Task: estimate the HSE06 result for the RhCo₂Ni₂Al₅(110) surface (space group P4/mmm, tetragonal) (6.1-Å-thick slab) (remark: doubtful).
Answer: spin polarisation near the Fermi level 1.22 %

Q: What does r2SCAN+SOC give for Sc3Au2CuZn3 (space group P-62m)?
A: The density of electronic states g(E) within roughly 0.2 eV on either side of the Fermi level is 0.574 states/eV per atom.

Q: What does r2SCAN give for the Pb₃CdSeTe₃(010) surface (space group Amm2, orthorhombic) (22.0-Å-thick slab) (remark: doubtful: the cell's symmetry or starting geometry may have kept it from a lower structure)?
A: The calculated E_g (direct) is 0.740 eV.

Q: What does PBEsol+D3 give for In₅P₂As₂Sb (space group Cm, monoclinic)?
A: The calculated band-gap energy is 0.00 eV.

Q: What does AM05 give for VNi₅In (space group P4/mmm, tetragonal)?
A: The density of electronic states g(E) within roughly 0.4 eV on either side of the Fermi level is 0.742 states/eV per atom.

Q: What does r2SCAN+D3(BJ) give for an ultrathin sheet of OsOCl₂ (space group Immm, orthorhombic) (layer count 3)?
A: The density of electronic states g(E) within roughly 0.2 eV on either side of the Fermi level is 0.216 states/eV per atom.

Q: What does r2SCAN+rVV10 give for a neutral missing oxygen atom (v(O)) (1-fold site) in a sheet of CoTeMoO₆ (36-atom simulation cell) (remark: not the ground state)?
A: The net magnetic moment of the simulation cell (spin only) is 12 Bohr magnetons and the highest spin magnetic moment among all atomic sites is 2.633 Bohr magnetons.

Q: What does PET-OMat-S (machine-learned potential) give for LaYBi₂ (space group R3̄m, rhombohedral)?
A: The compression modulus is 49 GPa.

Task: estimate the OFR2 result for a neutral native hafnium interstitial (Hfᵢ) in HfNb₅C₄ (space group P1̄, triclinic) (vs. pure elements, 30 atoms/cell) (remark: doubtful: it includes the strain energy of another functional's geometry).
Answer: ΔE_f 4.37 eV

Task: estimate the LDA result for the CoPt₂Ni₃(010) surface (space group Cm, monoclinic) (7.9-Å-thick slab) (remark: doubtful: it includes the strain energy of another functional's geometry).
Answer: surface formation energy 2.91 J m-2

Q: What does r2SCAN give for the MgZrPdAg(110) surface (space group F4̄3m, cubic) (13.9-Å-thick slab)?
A: The WF is 3.83 eV.

Q: What does PBEsol give for Ga₂BiSb (space group P4̄m2, tetragonal)?
A: The volume is 30.1 Å³ per atom.

Task: estimate the HSE12+SOC result for CaPt₃Ga₂ (space group P6/mmm, hexagonal) (remark: doubtful).
Answer: density of electronic states g(E) within roughly 0.4 eV on either side of the Fermi level 0.188 states/eV per atom

Q: What does HSE06 give for a substitutional gallium impurity at the molybdenum site (Ga(Mo)) in majindeite (Mg₂Mo₃O₈) (on 1 of 6 sublattice sites) (remark: doubtful: a label or description may not fit the structure that was computed)?
A: The calculated width of the largest electronic gap close to E_F is 0.509 eV and the calculated highest occupied to lowest unoccupied eigenvalue gap is 0.000 eV.

Q: What does PBEsol+D3(BJ) give for a substitutional strontium impurity at the sodium site (Sr(Na)) in NaH₃PNO₃ (space group P6₃, hexagonal) (on 1 of 6 sublattice sites) (remark: doubtful: it includes the strain energy of another functional's geometry)?
A: The substitutional energy is 1.01 eV.

Task: estimate the HSE06 result for KNa7O4 (space group P3m1).
Answer: alloy formation enthalpy from the P3̄m1 parent compounds Na₂O and K₂O -2.596 meV/atom

Q: What does OFR2 give for a neutral missing tungsten atom (v(W)) in WIr₇ (space group Fm3̄m, cubic) (32-atom simulation cell, Ir-rich chemical potentials) (remark: doubtful: it includes the strain energy of another functional's geometry)?
A: The ΔE_f is 0.99 eV.

Q: What does optB86b-vdW give for a (100)-oriented slab of MoB (roughly 8 Å in thickness, outermost Mo sites occupied by Fe)?
A: The magnetic moment per atom is 0.36 μB per atom.

Task: estimate the r2SCAN result for a neutral H interstitial in Pb3CdSSe3 (space group P1) (32-atom cell).
Answer: calculated width of the largest electronic gap close to E_F 1.015 eV and calculated highest occupied to lowest unoccupied eigenvalue gap 0.000 eV

Q: What does r2SCAN give for a neutral missing oxygen atom (v(O)) (next to 3 Sc and 1 Zn) in MgSc₄ZnO₈ (space group R3m, rhombohedral) (vs. pure elements, 28 atoms/cell)?
A: The ΔE_f is 6.27 eV.

Q: What does LDA give for the Cs₂PbF₂Cl₂(100) surface (space group I4/mmm, tetragonal) (7.3-Å-thick slab)?
A: The ionization energy is 5.37 eV.

Q: What does r2SCAN+rVV10 give for a substitutional gold impurity at the aluminum site (Au(Al)) (site 1 of 3) in orthorhombic MnAl₆ (on 1 of 24 sublattice sites)?
A: The density of electronic states g(E) within roughly 0.4 eV on either side of the Fermi level is 0.390 states/eV per atom.

Task: estimate the MACE-MPA-0 (machine-learned potential) result for a substitutional calcium impurity at the yttrium site (Ca(Y)) in Mg₂YAu (space group F4̄3m, cubic) (on 1 of 8 sublattice sites).
Answer: substitutional energy 0.38 eV

Q: What does HSE06 give for a (110)-oriented slab of K₂CuO₂ (~11 Å thick, indexed on the ordered crystal's axes, outermost Cu replaced by Hg) (remark: doubtful)?
A: The calculated band-gap energy is 2.02 eV.